Simulation summary

Au5Cu4 (I4/mmm)
functional: MACE-MPA-0 (machine-learned potential)
lowest ω_opt(Γ) (< 0 if imaginary): 46.61 1/cm

NaMnSb (P4/nmm)
functional: PBEsol+SOC
net magnetization: 0.00 μB per atom